Relaxed structures from a DFT study of interstitial Ru at the 90° Shockley partial in Si (Fd-3m)

They can include metastable forms and reference structures, such as a clean host or a free molecule. Learned potentials proposed many of the starting structures, and made any amorphous part.

The defect in the dipole's cell (RuSi576, charge +1), relaxed in r2SCAN:
577
Lattice="18.8602 -18.9094 0.0129 21.0645 18.9094 -0.0214 0 0 15.3992" pbc="T T T"
Si 19.652 -16.15 0.021
Si 21.84 -15.352 0.022
Si 15.081 -12.993 0.012
Si 21.739 -12.994 0.015
Si 17.301 -12.198 0.019
Si 23.924 -12.169 0.012
Si 10.544 -9.848 0.021
Si 17.266 -9.832 0.014
Si 23.892 -9.829 0.007
Si 19.49 -9.05 0.012
Si 19.519 -6.689 0.011
Si 28.315 -5.97 0.015
Si 8.259 -5.882 0.013
Si 15.07 -5.895 0.006
Si 21.746 -5.902 0.005
Si 28.326 -3.638 0.014
Si 8.186 -3.509 0.002
Si 15.167 -3.529 0.005
Si 21.85 -3.542 0.005
Si 3.685 -2.759 0.023
Si 17.44 -2.756 0.003
Si 17.739 -0.406 0.011
Si 1.097 0.396 0.032
Si 20.258 2.748 0.004
Si 7.345 2.788 0.003
Si 13.748 2.893 0.016
Si 29.298 3.436 0.036
Si 22.507 3.542 0.003
Si 15.956 3.604 0.006
Si 29.35 5.832 0.024
Si 16.018 5.94 0.008
Si 22.617 5.901 0.003
Si 18.227 6.71 0.002
Si 24.861 6.677 0.006
Si 31.592 6.664 -0.007
Si 24.893 9.044 0.005
Si 18.249 9.058 0.005
Si 13.849 9.821 0.021
Si 20.459 9.846 -0.001
Si 27.128 9.829 0.017
Si 20.425 12.202 -0.002
Si 27.104 12.204 0.005
Si 16.016 12.942 -0.009
Si 22.635 12.992 -0.002
Si 22.54 15.351 -0.004
Si 18.113 16.112 -0.001
Si 30.524 -2.929 0.117
Si 3.358 -0.4 0.083
Si 7.634 0.426 0.074
Si 13.821 12.154 0.05
Si 13.351 0.611 0.263
Si 30.993 -0.682 0.528
Si 11.138 0.615 1.256
Si 33.143 -0.733 1.497
Si 11.72 -3.425 1.808
Si 10.582 2.865 1.761
Si 16.336 -16.144 1.945
Si 18.538 -15.346 1.948
Si 18.429 -12.987 1.942
Si 25.025 -12.963 1.924
Si 13.918 -12.252 1.947
Si 20.635 -12.198 1.938
Si 13.897 -9.859 1.934
Si 20.598 -9.84 1.934
Si 27.183 -9.826 1.905
Si 16.137 -9.059 1.942
Si 29.402 -9.106 1.924
Si 9.426 -9.032 1.949
Si 22.806 -9.045 1.934
Si 29.389 -6.789 1.928
Si 16.167 -6.683 1.942
Si 22.83 -6.693 1.931
Si 9.434 -6.631 1.935
Si 18.414 -5.906 1.937
Si 25.044 -5.915 1.922
Si 11.687 -5.823 1.872
Si 25.129 -3.563 1.925
Si 18.517 -3.541 1.939
Si 33.723 -2.929 1.941
Si 20.767 -2.752 1.927
Si 27.343 -2.797 1.948
Si 14.057 -2.701 1.909
Si 21.045 -0.399 1.91
Si 27.598 -0.438 1.874
Si 23.317 0.387 1.858
Si 37.738 0.408 1.922
Ru 33.44 1.49 1.867
Si 23.615 2.738 1.916
Si 4.084 2.759 1.937
Si 16.968 2.755 1.935
Si 19.193 3.545 1.931
Si 25.905 3.487 1.913
Si 6.235 3.605 1.907
Si 12.716 3.728 1.921
Si 19.298 5.902 1.928
Si 25.984 5.865 1.921
Si 32.71 5.893 1.944
Si 12.737 6.035 1.929
Si 14.952 6.737 1.933
Si 21.522 6.695 1.928
Si 8.344 6.762 1.862
Si 28.264 9.032 1.941
Si 14.954 9.066 1.943
Si 21.558 9.056 1.928
Si 17.154 9.848 1.929
Si 23.782 9.844 1.928
Si 17.118 12.193 1.928
Si 23.758 12.209 1.927
Si 19.316 12.979 1.927
Si 25.981 13.007 1.93
Si 19.221 15.329 1.923
Si 21.405 16.142 1.92
Si 21.101 18.504 1.93
Si 31.582 -6.026 2.012
Si 4.836 -3.536 1.953
Si 7.06 -2.707 1.959
Si 14.531 -0.374 2.009
Si 4.486 0.412 2.005
Si 16.747 0.4 1.96
Si 30.277 2.638 2.043
Si 28.243 6.632 1.963
Si 31.538 -3.704 2.065
Si 6.797 -0.341 2.11
Si 32.51 3.543 2.069
Si 29.807 0.307 2.293
Si 11.236 -0.343 3.463
Si 34.418 0.412 3.743
Si 9.475 3.681 3.696
Si 26.09 -9.073 3.837
Si 26.089 -6.745 3.847
Si 12.793 -6.63 3.828
Si 28.304 -6.045 3.849
Si 24.067 -2.762 3.845
Si 10.66 -2.649 3.756
Si 24.287 -0.408 3.82
Si 36.65 -0.413 3.818
Si 26.504 0.361 3.769
Si 13.688 2.781 3.826
Si 22.52 3.539 3.844
Si 22.628 5.903 3.848
Si 9.453 6.005 3.764
Si 24.874 6.682 3.845
Si 24.911 9.059 3.848
Si 22.625 12.983 3.85
Si 22.523 15.341 3.846
Si 18.125 16.143 3.846
Si 19.659 -16.144 3.875
Si 21.845 -15.343 3.874
Si 15.092 -12.989 3.871
Si 21.737 -12.991 3.864
Si 17.308 -12.195 3.866
Si 23.93 -12.196 3.858
Si 23.89 -9.852 3.855
Si 10.54 -9.846 3.877
Si 17.272 -9.834 3.862
Si 19.494 -9.053 3.859
Si 12.777 -9.029 3.852
Si 19.522 -6.694 3.857
Si 15.054 -5.869 3.865
Si 21.744 -5.903 3.854
Si 8.322 -5.801 3.869
Si 28.322 -3.738 3.855
Si 34.824 -3.599 3.893
Si 15.127 -3.492 3.87
Si 21.843 -3.548 3.85
Si 8.312 -3.387 3.858
Si 3.661 -2.768 3.869
Si 17.419 -2.743 3.865
Si 3.344 -0.407 3.877
Si 17.723 -0.393 3.92
Si 1.116 0.406 3.856
Si 13.433 0.424 3.901
Si 19.993 0.395 3.869
Si 20.271 2.748 3.853
Si 26.948 2.694 3.888
Si 34.078 2.743 3.895
Si 7.301 2.891 3.859
Si 15.904 3.552 3.855
Si 36.269 3.566 3.855
Si 29.342 5.82 3.918
Si 15.995 5.905 3.857
Si 18.209 6.688 3.852
Si 31.585 6.668 3.89
Si 11.646 6.771 3.851
Si 18.239 9.04 3.85
Si 11.64 9.09 3.856
Si 13.858 9.817 3.874
Si 20.449 9.834 3.854
Si 27.149 9.861 3.859
Si 13.841 12.141 3.903
Si 20.418 12.19 3.853
Si 27.147 12.253 3.851
Si 16.021 12.962 3.86
Si 30.459 -2.88 4.013
Si 29.267 3.418 4.003
Si 7.708 0.601 4.126
Si 29.912 -0.626 4.511
Si 9.911 0.605 5.125
Si 27.696 -0.617 5.511
Si 10.452 2.849 5.628
Si 11.71 -3.434 5.741
Si 33.444 -0.414 5.684
Si 37.747 0.41 5.737
Si 8.361 6.747 5.714
Si 16.337 -16.142 5.801
Si 18.539 -15.35 5.806
Si 18.423 -12.991 5.795
Si 25.026 -12.945 5.797
Si 13.945 -12.2 5.789
Si 20.631 -12.204 5.792
Si 13.917 -9.826 5.776
Si 20.591 -9.848 5.788
Si 27.196 -9.83 5.758
Si 22.798 -9.059 5.78
Si 29.402 -9.066 5.791
Si 9.423 -9.035 5.804
Si 16.152 -9.045 5.784
Si 16.18 -6.678 5.78
Si 22.816 -6.712 5.78
Si 29.398 -6.744 5.797
Si 9.432 -6.638 5.793
Si 31.604 -6.001 5.837
Si 18.424 -5.905 5.781
Si 25.026 -5.944 5.772
Si 11.681 -5.831 5.767
Si 4.821 -3.552 5.786
Si 25.086 -3.608 5.773
Si 18.529 -3.545 5.779
Si 27.295 -2.898 5.761
Si 20.777 -2.752 5.777
Si 33.704 -2.781 5.787
Si 7.03 -2.708 5.775
Si 14.017 -2.696 5.818
Si 21.059 -0.401 5.788
Si 4.326 0.407 5.829
Si 16.589 0.406 5.844
Si 23.295 0.401 5.767
Si 16.955 2.749 5.783
Si 4.087 2.772 5.787
Si 23.586 2.752 5.785
Si 19.189 3.538 5.775
Si 25.853 3.527 5.791
Si 32.852 3.53 5.784
Si 6.245 3.628 5.803
Si 12.663 3.582 5.753
Si 12.706 5.927 5.761
Si 19.296 5.898 5.776
Si 25.967 5.893 5.782
Si 32.783 5.898 5.791
Si 14.918 6.695 5.782
Si 21.524 6.686 5.774
Si 28.223 6.667 5.815
Si 14.938 9.035 5.795
Si 21.557 9.047 5.776
Si 28.256 9.052 5.791
Si 17.146 9.818 5.775
Si 23.782 9.832 5.775
Si 17.121 12.162 5.773
Si 23.753 12.198 5.772
Si 19.311 12.983 5.776
Si 25.974 12.992 5.775
Si 19.221 15.339 5.774
Si 21.411 16.146 5.774
Si 21.134 18.513 5.765
Si 31.581 -3.678 5.885
Si 6.532 -0.374 5.888
Si 14.267 -0.335 5.947
Si 30.632 2.678 5.877
Si 31.251 0.374 6.14
Si 9.817 -0.375 7.311
Si 26.769 0.331 7.523
Si 10.41 -2.682 7.599
Si 24.448 -0.41 7.632
Si 34.518 0.375 7.606
Si 9.473 3.674 7.586
Si 9.445 5.996 7.64
Si 19.661 -16.146 7.73
Si 21.848 -15.346 7.727
Si 15.074 -12.994 7.72
Si 21.745 -12.988 7.717
Si 17.296 -12.201 7.719
Si 23.93 -12.16 7.713
Si 10.548 -9.856 7.726
Si 17.263 -9.835 7.715
Si 23.902 -9.818 7.708
Si 19.489 -9.051 7.712
Si 12.785 -9.049 7.703
Si 26.109 -9.038 7.683
Si 12.814 -6.665 7.678
Si 19.518 -6.69 7.711
Si 26.128 -6.698 7.696
Si 8.258 -5.879 7.716
Si 15.069 -5.895 7.707
Si 21.745 -5.901 7.706
Si 28.341 -5.932 7.716
Si 28.384 -3.587 7.721
Si 34.807 -3.629 7.684
Si 8.186 -3.508 7.703
Si 15.166 -3.529 7.705
Si 21.85 -3.541 7.705
Si 3.684 -2.759 7.726
Si 17.438 -2.756 7.704
Si 24.084 -2.753 7.694
Si 17.737 -0.406 7.712
Si 36.73 -0.405 7.669
Si 1.106 0.4 7.747
Si 19.974 0.398 7.693
Si 20.255 2.748 7.707
Si 27.023 2.692 7.664
Si 34.019 2.708 7.715
Si 7.35 2.789 7.702
Si 13.747 2.892 7.715
Si 29.335 3.432 7.741
Si 22.502 3.543 7.709
Si 15.955 3.604 7.704
Si 36.233 3.55 7.705
Si 29.363 5.83 7.721
Si 16.018 5.939 7.706
Si 22.617 5.901 7.705
Si 11.65 6.738 7.68
Si 18.227 6.71 7.701
Si 24.86 6.677 7.709
Si 31.607 6.654 7.711
Si 24.893 9.045 7.706
Si 11.645 9.06 7.687
Si 18.249 9.058 7.704
Si 13.851 9.824 7.72
Si 20.458 9.846 7.701
Si 27.127 9.829 7.718
Si 20.425 12.203 7.701
Si 27.104 12.205 7.705
Si 16.022 12.944 7.689
Si 22.634 12.992 7.699
Si 22.539 15.352 7.699
Si 18.106 16.137 7.692
Si 30.598 -2.851 7.841
Si 3.363 -0.399 7.792
Si 7.635 0.426 7.776
Si 13.828 12.157 7.751
Si 13.351 0.611 7.962
Si 31.145 -0.604 8.332
Si 11.139 0.614 8.955
Si 33.34 -0.596 9.371
Si 11.72 -3.424 9.508
Si 10.583 2.865 9.46
Si 16.325 -16.145 9.645
Si 18.532 -15.346 9.648
Si 18.426 -12.988 9.641
Si 25.03 -12.96 9.623
Si 13.898 -12.254 9.643
Si 20.634 -12.198 9.638
Si 13.893 -9.861 9.634
Si 20.598 -9.841 9.633
Si 27.189 -9.821 9.604
Si 16.133 -9.062 9.641
Si 29.407 -9.098 9.621
Si 9.429 -9.034 9.649
Si 22.807 -9.042 9.633
Si 29.401 -6.778 9.625
Si 16.166 -6.685 9.642
Si 22.833 -6.691 9.629
Si 9.435 -6.632 9.635
Si 18.411 -5.907 9.636
Si 25.048 -5.91 9.62
Si 11.687 -5.822 9.572
Si 25.137 -3.558 9.62
Si 18.515 -3.542 9.638
Si 33.746 -2.889 9.626
Si 20.764 -2.751 9.626
Si 27.353 -2.786 9.645
Si 14.056 -2.701 9.609
Si 21.045 -0.399 9.61
Si 27.603 -0.427 9.565
Si 23.317 0.389 9.558
Si 37.711 0.403 9.625
Si 23.621 2.739 9.617
Si 4.097 2.76 9.636
Si 16.965 2.755 9.636
Si 32.738 3.384 9.639
Si 19.189 3.546 9.632
Si 25.916 3.488 9.614
Si 6.245 3.608 9.606
Si 12.716 3.727 9.62
Si 32.722 5.802 9.628
Si 19.297 5.903 9.629
Si 25.989 5.865 9.621
Si 12.737 6.034 9.628
Si 14.952 6.736 9.631
Si 21.521 6.695 9.628
Si 8.348 6.766 9.561
Si 28.268 9.029 9.64
Si 14.956 9.063 9.64
Si 21.557 9.056 9.628
Si 17.154 9.847 9.628
Si 23.781 9.844 9.628
Si 17.117 12.191 9.627
Si 23.757 12.21 9.627
Si 19.31 12.988 9.625
Si 25.981 13.007 9.63
Si 19.208 15.341 9.62
Si 21.397 16.142 9.621
Si 21.085 18.503 9.632
Si 31.594 -6.013 9.711
Si 4.836 -3.537 9.654
Si 7.06 -2.706 9.661
Si 14.531 -0.374 9.709
Si 4.491 0.413 9.709
Si 16.747 0.4 9.66
Si 30.384 2.648 9.728
Si 28.251 6.629 9.66
Si 31.574 -3.688 9.772
Si 6.8 -0.341 9.812
Si 29.801 0.34 9.982
Si 11.237 -0.343 11.162
Si 34.253 0.34 11.401
Si 9.477 3.68 11.396
Si 26.09 -9.072 11.535
Si 12.776 -9.029 11.55
Si 26.09 -6.745 11.544
Si 12.792 -6.63 11.527
Si 28.305 -6.045 11.545
Si 28.325 -3.738 11.549
Si 21.843 -3.549 11.546
Si 24.067 -2.76 11.538
Si 10.66 -2.649 11.456
Si 24.294 -0.405 11.517
Si 36.566 -0.415 11.497
Si 26.513 0.367 11.466
Si 33.989 2.705 11.549
Si 13.687 2.781 11.527
Si 22.519 3.538 11.54
Si 36.217 3.532 11.543
Si 22.629 5.903 11.547
Si 9.453 6.004 11.463
Si 24.876 6.682 11.543
Si 11.646 6.769 11.549
Si 24.911 9.058 11.547
Si 20.414 12.192 11.548
Si 27.148 12.251 11.55
Si 22.622 12.983 11.549
Si 22.519 15.341 11.545
Si 18.102 16.144 11.544
Si 19.671 -16.147 11.562
Si 21.854 -15.343 11.566
Si 15.067 -13.011 11.562
Si 21.738 -12.992 11.563
Si 17.291 -12.213 11.564
Si 23.931 -12.195 11.557
Si 10.547 -9.864 11.566
Si 23.891 -9.852 11.553
Si 17.263 -9.848 11.56
Si 19.487 -9.061 11.558
Si 19.519 -6.7 11.555
Si 15.054 -5.87 11.565
Si 21.742 -5.906 11.551
Si 8.322 -5.801 11.567
Si 34.806 -3.61 11.58
Si 15.127 -3.492 11.57
Si 8.312 -3.388 11.558
Si 3.658 -2.769 11.568
Si 17.419 -2.743 11.565
Si 3.339 -0.408 11.575
Si 17.723 -0.393 11.62
Si 1.106 0.402 11.554
Si 13.432 0.424 11.601
Si 19.993 0.396 11.568
Si 20.27 2.748 11.552
Si 26.986 2.696 11.576
Si 7.304 2.89 11.559
Si 15.902 3.553 11.556
Si 29.356 5.823 11.615
Si 15.994 5.905 11.557
Si 31.606 6.643 11.558
Si 18.208 6.688 11.552
Si 18.237 9.04 11.551
Si 11.639 9.088 11.554
Si 13.858 9.81 11.571
Si 20.447 9.836 11.552
Si 27.15 9.859 11.556
Si 13.84 12.131 11.599
Si 16.017 12.956 11.56
Si 30.46 -2.877 11.702
Si 29.326 3.424 11.68
Si 7.711 0.601 11.826
Si 29.905 -0.621 12.176
Si 9.913 0.605 12.826
Si 27.699 -0.622 13.207
Si 10.452 2.849 13.329
Si 11.711 -3.435 13.441
Si 27.285 -2.904 13.449
Si 33.405 -0.428 13.445
Si 37.698 0.389 13.42
Si 8.359 6.743 13.412
Si 16.349 -16.155 13.467
Si 18.546 -15.357 13.481
Si 18.419 -12.997 13.49
Si 25.025 -12.948 13.495
Si 13.944 -12.202 13.486
Si 20.627 -12.208 13.489
Si 20.588 -9.851 13.485
Si 13.916 -9.827 13.473
Si 27.192 -9.835 13.456
Si 22.795 -9.062 13.477
Si 29.399 -9.074 13.488
Si 9.426 -9.041 13.49
Si 16.152 -9.046 13.483
Si 29.39 -6.753 13.493
Si 16.18 -6.679 13.479
Si 22.813 -6.715 13.478
Si 9.433 -6.642 13.488
Si 31.598 -6.017 13.529
Si 18.424 -5.905 13.479
Si 25.022 -5.947 13.468
Si 11.681 -5.832 13.465
Si 4.821 -3.553 13.483
Si 25.077 -3.61 13.466
Si 18.53 -3.546 13.478
Si 20.779 -2.752 13.475
Si 33.686 -2.793 13.48
Si 7.03 -2.709 13.473
Si 14.017 -2.696 13.518
Si 21.063 -0.401 13.486
Si 4.326 0.406 13.524
Si 16.588 0.406 13.544
Si 23.3 0.401 13.465
Si 16.955 2.749 13.483
Si 4.087 2.77 13.484
Si 23.592 2.752 13.475
Si 19.188 3.538 13.474
Si 25.862 3.526 13.472
Si 32.859 3.532 13.518
Si 6.244 3.627 13.501
Si 12.663 3.582 13.454
Si 12.705 5.927 13.461
Si 19.296 5.899 13.476
Si 25.97 5.892 13.478
Si 32.783 5.899 13.479
Si 14.917 6.693 13.482
Si 21.524 6.686 13.472
Si 28.225 6.667 13.508
Si 14.937 9.033 13.495
Si 21.557 9.048 13.474
Si 28.257 9.052 13.489
Si 17.144 9.817 13.476
Si 23.782 9.832 13.473
Si 17.118 12.161 13.472
Si 23.753 12.198 13.47
Si 19.308 12.981 13.472
Si 25.974 12.992 13.473
Si 19.215 15.337 13.466
Si 21.405 16.143 13.472
Si 21.105 18.506 13.452
Si 31.565 -3.698 13.573
Si 6.533 -0.375 13.585
Si 14.267 -0.335 13.647
Si 30.633 2.687 13.597
Si 31.207 0.372 13.819
Si 9.817 -0.375 15.011
Si 26.774 0.324 15.224
Si 10.41 -2.682 15.298
Si 24.451 -0.413 15.332
Si 34.575 0.392 15.299
Si 9.47 3.673 15.287
Si 9.443 5.995 15.34
Si 12.786 -9.051 15.401
Si 26.098 -9.055 15.382
Si 12.814 -6.665 15.378
Si 26.106 -6.721 15.395
Si 34.801 -3.629 15.376
Si 24.084 -2.755 15.393
Si 36.745 -0.442 15.39
Si 19.976 0.397 15.391
Si 27.003 2.688 15.356
Si 34.132 2.701 15.359
Si 36.302 3.553 15.375
Si 11.648 6.737 15.38
Si 11.642 9.058 15.386
